Task: estimate the r2SCAN meta-GGA result for WMg2Ba2Sb2O12 [P312].
Answer: magnetization M 0.00 Bohr magnetons per atom

Q: What does HSE06 hybrid DFT give for CaCl2 [I-42d]?
A: The magnetization M is 0.00 Bohr magnetons per atom.